{"formula": "wurtzite aluminum nitride", "sg": "P6_3mc", "case": "substitutional zinc impurity at the aluminum site next to a vacancy on the aluminum sublattice (Zn_{Al}–V_{Al}), charge -1, spin 3/2, about Cs symmetry, nucleus: Al with 4 N at 1.86 to 1.89 Å, 5.02 Å from the atom with the most spin, mean of 2 alike", "xc": "HSE", "remark": "the isotropic part lacks core polarization", "principal ²⁷Al hyperfine coupling of smallest magnitude [MHz]": -8.48, "aluminum-27 A-tensor principal value ranked second by magnitude [MHz]": -9.48, "largest-magnitude principal value of the ²⁷Al hyperfine tensor [MHz]": -9.63}
{"formula": "rutile (titanium dioxide)", "case": "substitutional osmium impurity at the titanium site (Os_{Ti}), charge +1, spin 3/2, about D2h symmetry, nucleus: Os with 6 O at 1.94 to 1.96 Å, part of the defect and with the most spin", "xc": "PBEsol on HSE06 geometries", "local spin population from Voronoi analysis [electrons]": 1.716}
{"formula": "amorphous multicomponent oxide with In, Ga and Zn cations in a mole ratio of 1:2:1", "case": "Ga atom (bonded to 4 O; 3.14 Å from the defect) at interstitial H (charge -1; as H on metal; nearest metals Ga at 1.6 Å, Zn at 2.2 Å, Zn at 2.6 Å, Ga at 3.1 Å and Ga at 3.2 Å)", "xc": "r²SCAN", "remark": "not checked against measurements; a learned potential made the glass; usually not the lowest form at this charge; includes a lasting rearrangement of the glass; without the cell's charged background, about 0.2 eV higher per unit of positive charge; with the core hole its sign may differ", "ΔEB(Ga 1s, initial state) with respect to the pristine-film Ga average [eV]": -0.37, "change in the atom's initial-state Ga 1s binding energy on introducing the defect [eV]": -0.56}
{"formula": "[MoO(C6H4O2)(OH)(H2O)] dissolved in water", "case": "distorted trigonal bipyramidal, doublet, ligand bound by 2 phenolic O; ligand, in any protonation state: catecholate", "xc": "ωB97M-V/SMD//B3LYP-D4 with no outer waters", "E_HOMO [eV]": -8.133, "E_LUMO (possibly a diffuse state) [eV]": -0.361, "solvation energy from a continuum solvent model [kJ/mol]": -106.0, "net dipole moment [D]": 7.64}
{"formula": "carbon-depositing step CCF* → CF* + C* on the (100) face of iridium", "xc": "rev-vdW-DF2", "length of the breaking C-C bond at the TS [Å]": 1.92, "imaginary frequency of the transition state (magnitude, rigid slab) [cm-1]": 370, "q_Bader(ads) at the TS [e]": -0.67, "ZPE difference between transition state and initial state [eV]": -0.06}
{"formula": "α-Al2O3", "sg": "R-3c", "case": "La on Al's site next to interstitial O, in its lowest form at each charge", "xc": "DD-r2SCAN", "remark": "not checked against measurements", "(0/-2) CTL above the VBM [eV]": 5.38, "pressure coefficient of the (0/-2) charge transition level with respect to the valence band edge [meV/GPa]": 7, "∂(E_CBM − ε(0/-2))/∂P [meV/GPa]": 43}
{"formula": "HfS2 (P-3m1) with P on 5.56% of the S sites (1.7×10²¹ cm⁻³)", "case": "periodically doped bulk layered solid, neutral dopants, cell held at the pristine r2SCAN+rVV10 size and shape, no spin-orbit interaction", "xc": "r2SCAN on r2SCAN+rVV10 geometries", "remark": "not checked against measurements; its carriers are neither clearly free nor bound; the valence band edge is ill-defined", "ΔE on doping, lowest split VBM level (minority spin) [eV]": -0.283, "spectral weight of the lowest VBM-derived level (minority spin) [%]": 31, "doping-induced shift of the second-lowest level of the split valence band edge (minority spin) [eV]": 0.420, "minority-spin spectral weight of the second-lowest level of the split valence band edge [%]": 60}
{"formula": "amorphous multicomponent oxide with In, Ga and Zn cations in a mole ratio of 2:1:3", "case": "In atom (with a share of the trapped electrons; neighbours O at 2.16, 2.17 and 2.19 Å; nearest metal Zn at 2.62 Å; 4.66 Å from the defect) at interstitial H (charge -1; as a hydroxyl; nearest metals Zn at 2.1 Å, Zn at 2.3 Å, Zn at 2.4 Å, In at 2.5 Å and In at 2.7 Å)", "xc": "HSE06 ΔSCF on r2SCAN geometries", "remark": "not checked against measurements; a learned potential made the glass; the structure isn't a minimum in HSE06; metals trap two of the electrons, and in HSE06 such forms are almost never as stable as charge +1; includes a lasting rearrangement of the glass; without the cell's charged background, about 0.2 eV higher per unit of positive charge", "ΔBE(In 3d) relative to the In mean in the defect-free film [eV]": -0.22}
{"formula": "bixbyite In2O3", "sg": "Ia-3", "case": "Te on O's site, net spin 1 μB at charge +3 and 0 μB at charge +2, in a metastable form at charge +3", "xc": "r²SCAN", "remark": "it has rearranged away from the named sites; one charge is never the lowest (negative U); such energies were too low in their lab check", "Eem for electron capture at q = +3 (vertical, if radiative) [eV]": 0.60}
{"formula": "zinc blende aluminum arsenide", "sg": "F-43m", "case": "vacancy on the aluminum sublattice (V_{Al}), net spin moment: 1 μB for charge -2, 0 μB for charge -3", "xc": "r²SCAN", "mass-weighted lattice relaxation ΔQ between the -2 and -3 charge states [amu^½ Å]": 2.95, "maximum atomic displacement between charge states -2 and -3 [Å]": 0.24}
{"formula": "rutile tin dioxide", "case": "substitutional indium impurity at the tin site (In_{Sn}), net spin moment: 1 μB for charge 0, 0 μB for charge -1", "xc": "HISS", "mass-weighted lattice relaxation ΔQ between the 0 and -1 charge states [amu^½ Å]": 3.46, "maximum atomic displacement between charge states 0 and -1 [Å]": 0.18}
{"formula": "hcp Ru (10-12)[1-210] symmetric tilt grain boundary containing Rh", "case": "Ru substitutional site, 1.9 Å off the boundary plane, 1 solute/0.69 nm²", "xc": "r²SCAN", "remark": "this method missed its lab check", "segregation energy ΔE_seg from a bulk Ru substitutional site (negative if bound) [eV]": 0.00}
{"formula": "TS2 structure on the Si–Ge cleavage pathway of Si(GeH3)(SiH3)(OH)-GeH3 (a molecular model of SiGe) reacting with HF in water", "case": "3 further explicit waters, etchant at 1 mol/L, associative path; at this point: Si-Ge breaks", "xc": "ωB97M-V/SMD//B3LYP-D4", "Si(central)–Ge(leaving) Wiberg index": 0.07, "IAO charge on the central Si atom [e]": 1.13, "charge of the departing Ge atom in the intrinsic atomic orbital basis [e]": -0.36}
{"formula": "interstitial H near the interface of Al2O3 on cation-terminated In0.5Ga0.5As(001)", "case": "0.4 Å into the amorphous Al2O3 from interface 1, the upper cation-terminated (001) face of In0.5Ga0.5As against Al2O3, bonded to 1 O at charge +1, bonded to 1 In at charge -1", "xc": "HSE", "remark": "one site in one model; one charge is only metastable; includes a wider rearrangement of the stack; not converged with the cell's size; this method missed its lab check", "thermodynamic charge-state transition energy (+1/-1) from the valence band top of In0.5Ga0.5As [eV]": 1.15, "E_CBM(In0.5Ga0.5As) − ε(+1/-1) [eV]": -0.63, "Fermi level above the amorphous Al2O3 VBM at which charge states +1 and -1 have equal formation energy [eV]": 3.50, "separation between the amorphous Al2O3 conduction-band edge and the +1/-1 trap level, EC − Et [eV]": 1.94}
{"formula": "HBr/α-MoO3(010) adsorption system (7.0 molecules nm⁻², initially clean surface)", "case": "1.29 nm² surface cell", "xc": "HSE06//r2SCAN+rVV10", "remark": "a rebuilt layer, which a real surface needn't reach; the slab may be too thin", "shift of the vacuum level from the unmodified surface, relative to the potential deep in the slab [eV]": -1.39}
{"formula": "β-silicon nitride", "sg": "P6_3/m", "case": "substitutional silver impurity at the silicon site (Ag_{Si}), charge -1, spin 1, about Cs symmetry, nucleus: N with 3 Si at 1.72 to 1.74 Å, 4.62 Å from the atom with the most spin", "xc": "HSE", "principal component of A(¹⁴N) with the smallest absolute value [MHz]": 2.44, "¹⁴N principal hyperfine coupling constant (middle by magnitude) [MHz]": 2.52, "largest-magnitude principal component of the nitrogen-14 hyperfine interaction [MHz]": 6.53, "core polarisation term of the ¹⁴N isotropic HFCC [MHz]": -1.25}
{"formula": "the aqueous cleavage of the Si-O bond of Si(OH)3-OSi(OH)3 (a cluster model of SiO2) by H3PO4", "case": "no further explicit waters, etchant at 1 mol/L, associative path", "xc": "r2SCAN-D4/SMD//B3LYP-D4", "remark": "this method missed its lab check; the change with temperature is unreliable", "log10(k_Eyring/s⁻¹) per bond at 80 °C with 1 mol/L etchant": 0.9, "log10(k_Eyring/s⁻¹) per bond at 160 °C with 1 mol/L etchant": 1.4}
{"formula": "H interstitial near the HfO2/GaAs(110) interface", "case": "1.9 Å into the GaAs from interface 2, the lower (110) face of GaAs against HfO2, bonded to 1 As + 1 Ga at charge +1, bonded to 1 Ga at charge -1", "xc": "HSE", "remark": "one site in one model; this method missed its lab check", "isotropic As-75 hyperfine coupling constant of the atom with the largest spin density, charge state 0 [MHz]": 278.4}
{"formula": "clean Cu(100)", "case": "O atom (bonded to O, and to 2 Cu of the surface; one of 2 alike) of intact adsorbed O2, surface coverage 0.99 nm⁻²", "xc": "RPBE ΔSCF on r2SCAN+rVV10 geometries", "O 1s core-level binding energy relative to EF (calibrated against one experimental peak) [eV]": 530.49}
{"formula": "gas-phase silylation Cu(iPr-amd) + SiHCl3 → Cu(SiCl3) + HiPr-amd", "case": "HiPr-amd: N,N'-diisopropylacetamidine, iPr-amd: N,N'-diisopropylacetamidinate", "xc": "ωB97X-D3(BJ)", "entropy of reaction at 298 K and 1 bar [J/(mol K)]": 17.5, "zero-point energy difference (products minus reactants) [kJ/mol]": 9.1}
{"formula": "wet-etch step in which aqueous F⁻ breaks the Si-Ge bond of the SiGe cluster model Si(OH)F2-GeH3", "case": "3 extra explicit H2O, [etchant] = 1 M, associative pathway", "xc": "r2SCAN-D4/SMD//B3LYP-D4", "remark": "this method missed its lab check; in ωB97M-V/SMD it lies below a neighboring minimum, so is no barrier from that side", "G_rel of the 1st TS (forming Si–F bond, 25 °C, zero at separated reactants) [kJ/mol]": 10.5, "TS3 free energy referenced to the free reactants (H transfer, 25 °C) [kJ/mol]": 9.4, "Gibbs free energy of the fourth transition state (H transfer) relative to the separated reactants at 25 °C [kJ/mol]": 13.1}
{"formula": "orthorhombic antipolar ZrO2 (space group No. 61, Pbca) containing strontium on 6.25% and tungsten on 6.25% of its cation sites", "case": "relaxed lattice parameters and positions (zero stress), one Zr28Sr2W2O64 SQS, no configurational averaging", "xc": "LDA", "remark": "not checked against measurements", "smallest of the three pseudocubic lattice parameters [Å]": 5.014, "intermediate edge length of the pseudocubic cell [Å]": 5.057, "longest cell edge in the pseudocubic setting [Å]": 5.216}
{"formula": "O vacancy near the interface of HfO2/SiO2 on the (110) surface of Si", "case": "0.4 Å into the amorphous SiO2 from interface 3, the second interface of SiO2 with HfO2, total charge 0, reaction: Si-Si + H2 → Si-H + H-Si", "xc": "r2SCAN+rVV10", "remark": "one path at one site in one model; not checked against measurements", "transition-state energy relative to the isolated neutral site and gas-phase H2 [eV]": 2.36, "final-state energy relative to the isolated neutral site and gas-phase H2 [eV]": -0.04}
{"formula": "gas-phase dissociative ionization e⁻ + CoCp(SMe2) → Co(SMe2) + Cp⁺ + 2 e⁻", "xc": "ωB97M-V//ωB97X-D3(BJ)", "remark": "not checked against measurements; a ground state's spin is unsure", "thermochemical threshold at 0 K [eV]": 12.05}